formula; system; theory; remark; result
ZnO(0001) (wurtzite, hydroxylated, 5.6 bridging OH/nm²); "surface Zn atom (bonded to 4 O; 1.3 Å below the adsorbate-free surface's top heavy atom; one of 4 alike) beside intact adsorbed SiF4, coverage 0.92 per nm²"; HSE06 ΔSCF on r2SCAN+rVV10 geometries; "its lab check passed, but had no case like this; the slab has an unscreened polarization field; the slab's own field lowers the top's lines by roughly 0.2 eV against the substrate's; its calibration, in a metal, may not carry over; a bond of the surface opens"; BE(Zn 2p3/2) relative to E_vac of the surface prior to adsorption (single-line experimental calibration) 1024.50 eV
clean Cu(111) surface; Zn atom (bonded to 3 Cu of the surface) of the adsorbed product of the step ZnEt* → Zn* + Et* (earlier: ZnEt2 dissociates at its bond to Et), coverage 1.14 per nm²; PBEsol ΔSCF on r2SCAN+rVV10 geometries; "its lab check passed, but had no case like this; its calibration, in a metal, may not carry over; the product may have lower forms"; Zn 2p3/2 binding energy (referenced to the Fermi level, calibrated to one measured line) 1021.49 eV